Simulation summary

[MACE-MPA-0+D3(BJ) (machine-learned potential)] La2PbTiO6 (R-3): c44 = 27.23 GPa, Poisson's ratio (Voigt–Reuss–Hill average) = 0.347, polycrystalline longitudinal sound velocity = 4.726 km s⁻¹, polycrystalline transverse sound velocity = 2.290 km s⁻¹, θ_D from elastic constants = 311.3 K